GGA-PBEsol predicts that the (101) surface of ZrO2 (space group P42/nmc) (8.8 Å film) has an ionization energy of 6.81 eV.
GGA-PBEsol predicts that a (10-11) slab of Te (roughly 10 Å in thickness, outermost Te sites occupied by Se) has an ionization energy of 4.99 eV.
LDA gives the (10-10) surface of Zn2SSe (space group P63mc) (6.7 Å film) an ionization energy of 5.67 eV.
WC gives a (101) slab of magnesium tantalum niobium oxide (MgTaNbO6) (space group P-42_1m, no. 113) (8.4 Å thin film) an ionization energy of 7.53 eV.
LDA gives a (100) slab of Zr2O2STe (space group P2_1, no. 4) (5.8 Å thin film) an ionization energy of 5.26 eV.
PBE+D3 predicts that a (010) slab of gallium aluminum sulfide (Ga3AlS6) (space group Cm, no. 8) (7.3 Å thin film) (remark: doubtful: the cells may differ in a second way, such as a distortion that only some of them made, so their differences needn't come from the stated change) has an ionization energy of 5.37 eV.
PBE+D3 gives a (11-20) slab of cadmium zinc oxide (CdZn3O4) (space group P3m1, no. 156) (8.2 Å thin film) an ionization energy of 5.85 eV.
GGA-PBE predicts that a (0001) slab of magnesium platinum oxide (Mg2Pt3O8) (space group R-3m, no. 166) (14.5 Å thin film) has an ionization energy of 6.88 eV.
r²SCAN gives a (10-10) slab of cinnabar-type HgSe (13.5 Å thin film) an ionization energy of 6.03 eV. Experiment gives HgSe (F-43m) an ionisation energy of 5.8 eV (photoelectric threshold).
GGA-PBE gives the (11-20) surface of Pb2SeTe (space group R-3m) (4.5 Å film) an ionization energy of 4.82 eV.
TPSS gives S substituting for Te (site 3 of 3) in a sheet of Sb4Se3Te3 (1 in 6) (remark: doubtful) an ionization energy of 5.18 eV.
GGA-PBE predicts that a 2D form of As2S3 has an ionization energy of 6.00 eV.
HSE06 gives a 2D form of CrSiTe3 an ionization energy of 5.38 eV.
RPBE predicts that a (100) slab of orthorhombic ZnCl2 (12.8 Å thin film) has an ionization energy of 6.83 eV.
LDA predicts that a (010) slab of GeSi2N4 (space group P2_1/m, no. 11) (4.4 Å thin film) has an ionization energy of 6.16 eV.
HSE06@PBE predicts that a (110) slab of sphalerite-type CdTe (9.4 Å thin film) has an ionization energy of 5.73 eV. When it is measured, the ionisation energy is 5.78 eV ((110) face, photothreshold).
LDA gives a (101) slab of thallium gallium telluride (TlGaTe2) (space group I4/mcm, no. 140) (7.9 Å thin film) an ionization energy of 4.95 eV.
HSE06@PBE gives a (10-10) slab of hexagonal CdS (7.3 Å thin film) an ionization energy of 6.61 eV. When CdS (P63mc) is measured, the ionisation energy is 7.21 eV.
PBE+D3 gives a (11-20) slab of Ge3C (space group P3m1, no. 156) (8.9 Å thin film) an ionization energy of 4.58 eV.
GGA-PBEsol gives the (001) surface of scheelite-type LuVO4 (space group I41/a) (5.5 Å film) an ionization energy of 7.42 eV.
GGA-PBE gives a (110) slab of cadmium zinc telluride (CdZnTe2) (space group I-42d, no. 122) (4.4 Å thin film) an ionization energy of 5.46 eV.
PW91 predicts that a (001) slab of clinoenstatite-type MgGeO3 (7.6 Å thin film) has an ionization energy of 6.40 eV.
GGA-PBE gives a (11-20) slab of Hg2SeTe (space group P3m1, no. 156) (9.1 Å thin film) an ionization energy of 5.30 eV.
rVV10 predicts that a 2D form of lead oxide (PbO) (space group P4/nmm, no. 129) (1-layer) has an ionization energy of 4.75 eV.
GGA-PBE gives a (100) slab of indium aluminum phosphide (InAl2P3) (space group Cmc2_1, no. 36) (6.0 Å thin film) an ionization energy of 5.83 eV.
RPBE gives a (111) slab of diamond cubic Si (space group Fd-3m, no. 227) (H-terminated 15.8 Å slab) an ionization energy of 4.76 eV.
LDA predicts that a (11-20) slab of GeSi2 (space group P-3m1, no. 164) (H-terminated 7.8 Å slab) has an ionization energy of 4.71 eV.
WC predicts that a (100) slab of Ga5As2Sb3 (space group Imm2, no. 44) (8.4 Å thin film) has an ionization energy of 4.62 eV.
GGA-PBEsol gives a (11-20) slab of mercury zirconium sulfide (HgZrS3) (space group R-3c, no. 167) (6.6 Å thin film) an ionization energy of 6.01 eV.
GGA-PBE gives a (11-20) slab of aluminum oxide (Al2O3) (space group R3m, no. 160) (10.6 Å thin film) an ionization energy of 6.57 eV.
GGA-PBE predicts that a (11-20) slab of Mg2Hg2S3Se (space group R3m, no. 160) (8.4 Å thin film) has an ionization energy of 6.04 eV.
GGA-PBE predicts that the (100) surface of Mg5ZnO6 (space group C2/m) (6.4 Å film) has an ionization energy of 5.08 eV.